Computed values

At the DFT-HSE06 level, a Si dangling bond with N_3 back-bonding and an added S, near the SiO2-on-Si3N4 interface (6.8 Å deep in a-Si3N4, measured from interface 1) (remark: one site in one model; the site was built around H, so may be tight; a lower structure may be missing; the passivant also bonds to other atoms; not checked against measurements) shows a passivation energy ΔE_pass relative to solid orthorhombic S8 (negative = exothermic), EF at midgap of amorphous Si3N4 of 0.72 eV and an energy of the passivation reaction with H2S that releases H2 (negative = exothermic), EF at midgap of amorphous Si3N4 of 1.15 eV.
At the DFT-r2SCAN level, an N vacancy with added S near the interface of Si3N4 on the polar faces of GaN (1.4 Å into the GaN from interface 1, the Ga face, (0001), of GaN against Si3N4) (remark: one site in one model; not checked against measurements) shows a passivation reaction energy (negative if exothermic) exchanging atoms with orthorhombic S8 (Fermi level at mid-gap of GaN) of -1.82 eV and a passivation reaction energy (negative if exothermic) from H2S, releasing H2 (Fermi level at mid-gap of GaN) of -1.54 eV.